Calculated properties

## HfZrAg (space group P4/nmm), Au substituting for Ag, 1 in 8
DFT (PBEsol) results
electronic DOS in a window of about ±0.4 eV centered on the Fermi energy: 0.908 states/eV per atom

## La2Rh3CuGa4 (space group P-4m2, #115)
HISS results
electronic DOS in a window of about ±0.4 eV centered on the Fermi energy: 0.563 states/eV per atom

## Rh5InAl4 (space group P4/mmm, #123), zinc on the aluminum site (site 1 of 2), 1-in-16 replacement
DFT (r2SCAN) results
electronic DOS in a window of about ±0.4 eV centered on the Fermi energy: 0.242 states/eV per atom

## Mo2Co2Ni3Si8 (space group R3m, #160), arsenic on the silicon site (site 6 of 8), 1-in-24 replacement
r2SCAN+SOC results
electronic DOS in a window of about ±0.4 eV centered on the Fermi energy: 0.439 states/eV per atom

## Co2NiAgAl4 (space group C2/m, #12), iridium on the cobalt site, 1-in-8 replacement
DFT (r2SCAN) results
electronic DOS in a window of about ±0.4 eV centered on the Fermi energy: 0.431 states/eV per atom

## V5Al (space group C2/m), Mo substituting for V (site 1 of 3), 1 in 20
optB86b-vdW results
electronic DOS in a window of about ±0.4 eV centered on the Fermi energy: 1.117 states/eV per atom

## Pt6AgSn (space group P4/mmm, #123), magnesium on the silver site, 1-in-4 replacement
r2SCAN+SOC results
electronic DOS in a window of about ±0.4 eV centered on the Fermi energy: 0.772 states/eV per atom

## TiAu2 (space group I4/mmm, #139)
DFT (LDA) results
electronic DOS in a window of about ±0.4 eV centered on the Fermi energy: 0.755 states/eV per atom
maximum local spin moment: 0.000 μB

## Cr4SnSe8 (space group F-43m), neutral Sn-on-Se antisite (3-fold site), 26-atom cell
DFT (PBEsol) results
electronic DOS in a window of about ±0.4 eV centered on the Fermi energy: 0.393 states/eV per atom
degree of spin polarisation around EF: 7.73 %
total spin magnetic moment of the cell: 22.17 μB
maximum local spin moment: 2.848 μB

## Hf2Ta2V3C7 (space group R3m, #160)
optB86b-vdW results
electronic DOS in a window of about ±0.4 eV centered on the Fermi energy: 0.381 states/eV per atom

## HfNbTi2O8 (space group Pmm2, #25)
SCAN results
electronic DOS in a window of about ±0.4 eV centered on the Fermi energy: 0.434 states/eV per atom

## CoNi6Ge (space group Amm2, #38), two solute atoms far from each other
DFT (r2SCAN) results
electronic DOS in a window of about ±0.4 eV centered on the Fermi energy: 0.984 states/eV per atom
degree of spin polarisation around EF: -62.90 %
total spin magnetic moment of the cell: 10.47 μB
maximum local spin moment: 2.118 μB
defect pairing energy (negative when pairing is favourable): 0.206 eV

## B8 AlAs, germanium on the aluminum site, 1-in-24 replacement
DFT (PBEsol) results
electronic DOS in a window of about ±0.4 eV centered on the Fermi energy: 0.258 states/eV per atom

## Ti2TaMoAl8 (space group Pm, #6)
DFT (PBEsol) results
electronic DOS in a window of about ±0.4 eV centered on the Fermi energy: 0.552 states/eV per atom

## ScPtZn (space group P-62m, #189)
BEEF-vdW results
electronic DOS in a window of about ±0.4 eV centered on the Fermi energy: 0.714 states/eV per atom

## Mg2Rh5GaB2 (space group P4/mbm), Zn substituting for Ga, 1 in 4
DFT (r2SCAN) results
electronic DOS in a window of about ±0.4 eV centered on the Fermi energy: 0.282 states/eV per atom

## KTlAu2Te2 (space group P-3m1, #164), neutral vacancy on the thallium sublattice, 24 atoms per supercell
DFT (PBEsol) results
electronic DOS in a window of about ±0.4 eV centered on the Fermi energy: 0.127 states/eV per atom

## Mg3Y3IrPt2 (space group P31m), neutral Mg-on-Y antisite, 27-atom cell
DFT (PBEsol) results
electronic DOS in a window of about ±0.4 eV centered on the Fermi energy: 0.600 states/eV per atom

## Nb3CrFe8 (space group Cm, #8), cobalt on the iron site (site 1 of 4), 1-in-24 replacement
DFT (PBEsol) results
remark: doubtful
electronic DOS in a window of about ±0.4 eV centered on the Fermi energy: 1.308 states/eV per atom
degree of spin polarisation around EF: -4.83 %
total spin magnetic moment of the cell: 14.65 μB
maximum local spin moment: 2.353 μB

## Ca4FeNi2C5 (space group C2/m, #12)
DFT (PBEsol) results
remark: not the ground state
electronic DOS in a window of about ±0.4 eV centered on the Fermi energy: 0.451 states/eV per atom
degree of spin polarisation around EF: -48.28 %
Voigt–Reuss–Hill shear modulus: 34.65 GPa
Young's modulus E in the Hill approximation: 91.32 GPa
maximum local spin moment: 1.526 μB
Poisson's ratio (Voigt–Reuss–Hill average): 0.318

## La2Pd4AuSb3 (space group C222, #21), copper on the palladium site (site 2 of 3), 1-in-12 replacement
DFT (PBEsol) results
electronic DOS in a window of about ±0.4 eV centered on the Fermi energy: 0.447 states/eV per atom

## PdCu2Se4 (space group Imma, #74)
HSEsol results
electronic DOS in a window of about ±0.4 eV centered on the Fermi energy: 0.454 states/eV per atom

## ScSe (space group P6_3/mmc, #194)
hybrid DFT (HSE06) results
electronic DOS in a window of about ±0.4 eV centered on the Fermi energy: 0.366 states/eV per atom

## ScAg8 (space group I4/mmm, #139)
DFT (PBEsol) results
electronic DOS in a window of about ±0.4 eV centered on the Fermi energy: 0.486 states/eV per atom

## Y5Pd2Ag (space group Fmmm), neutral Ag vacancy, 32-atom cell
DFT (PBEsol) results
electronic DOS in a window of about ±0.4 eV centered on the Fermi energy: 1.105 states/eV per atom

## NbMo3SSe7 (space group P3m1, #156), neutral copper interstitial, 36 atoms per supercell
DFT (r2SCAN) results
electronic DOS in a window of about ±0.4 eV centered on the Fermi energy: 0.267 states/eV per atom

## Nb2W5C2N5 (space group P-6m2, #187)
WC results
electronic DOS in a window of about ±0.4 eV centered on the Fermi energy: 0.344 states/eV per atom

## Sn3SiGe4 (space group Amm2), neutral Ge vacancy (site 3 of 3), 32-atom cell
hybrid DFT (HSE06) results
electronic DOS in a window of about ±0.4 eV centered on the Fermi energy: 0.162 states/eV per atom

## Hf2Zr7TiZn10 (space group I4mm, #107)
hybrid DFT (HSE06) results
electronic DOS in a window of about ±0.4 eV centered on the Fermi energy: 0.320 states/eV per atom

## Ca3Pd2Au7 (space group C2/m, #12), zirconium on the calcium site (20-fold site), 1-in-9 replacement
HSEsol results
electronic DOS in a window of about ±0.4 eV centered on the Fermi energy: 0.365 states/eV per atom

## Zr2AuZn (space group I4/mmm, #139), neutral interstitial zirconium, 32 atoms per supercell
DFT (PBEsol) results
electronic DOS in a window of about ±0.4 eV centered on the Fermi energy: 0.861 states/eV per atom

## Nb4N5 (space group I4/m, #87), carbon on the nitrogen site (5-fold site), 1-in-20 replacement
r2SCAN+D3(BJ) results
electronic DOS in a window of about ±0.4 eV centered on the Fermi energy: 0.213 states/eV per atom